Simulation summary

formula & symmetry & system & theory & calculated band-gap energy [eV] & experiment \\
\hline
KCaP & #129 & - & HSE & 2.39 & - \\
EuRh$_{3}$B$_{2}$ & #191 & - & r²SCAN & 0.00 & - \\
Sr$_{2}$RuH$_{4}$ & #139 & - & HSE & 0.21 & - \\
Sb2O2S & Pmmn & - & r2SCAN+D4 & 2.61 & - \\
EuOI & #129 & - & r²SCAN & 0.00 & - \\
CaAuAs & #194 & - & r2SCAN+rVV10 & 0.00 & - \\
NaCuS & Pnma & - & HSE & 1.61 & - \\
K$_{2}$PtS$_{2}$ & #71 & - & DD-r2SCANH with spin-orbit coupling & 2.95 & - \\
BaCuAs & #194 & - & HSE & 0.16 & - \\
RuAsP & #31 & start: r²SCAN & GW (G0W0 from r2SCAN) & 0.90 & RuAsP (phase not stated): optical gap = 0.8 eV (298 K, approximate, sintered powder, diffuse reflectance) \\
CsHg$_{2}$F$_{6}$ & #123 & - & HSE & 0.00 & - \\
SrInC$_{6}$Se$_{2}$ & #143 & - & r2SCAN+rVV10 & 0.00 & - \\
orthorhombic LiO$_{2}$ & - & - & HSE & 2.22 & - \\
LiCaNiF6 & C2/c & - & r²SCAN & 0.77 & - \\
Sn5Sb2Te8 & P-3m1 & - & HSE & 0.24 & - \\
AgBaTeF & #129 & - & r2SCAN+rVV10 & 2.09 & - \\
Al$_{3}$VO$_{6}$ & #2 & - & r2SCAN+U & 1.51 & - \\
EuZnSn & #62 & - & HSE & 0.00 & - \\
Hf$_{4}$TaCuAu$_{4}$ & #85 & - & GGA-PBE & 0.00 & - \\
CsInBr$_{3}$ & #225 & - & HSEsol & 1.15 & - \\
AcAlF6 & R-3m & - & HSE & 9.81 & - \\
Na$_{4}$CrH$_{5}$ & #129 & - & r²SCAN & 0.00 & - \\
YAuSb & #194 & - & HSE & 0.00 & - \\
NaGaH$_{4}$ & #152 & - & HSE & 5.73 & - \\
NaAgF$_{4}$ & #12 & - & HSE & 3.30 & - \\
Cs$_{2}$HgI$_{4}$ & #11 & - & HSE & 2.96 & - \\
BaZnAsH & #129 & - & HSE & 0.94 & - \\
KAgO$_{2}$ & #63 & - & HSE & 2.75 & - \\
K3Rh5Te10 & Cm & - & HSE & 0.00 & - \\
S$_{2}$Br$_{2}$ & #41 & - & HSE & 2.59 & - \\
LiFeF4 & Pbcn & - & HSE & 5.29 & - \\
beta-InGaO$_{3}$ & - & - & HSE & 3.44 & band gap = 3.3 eV (β-Ga2O3 type, approximate) \\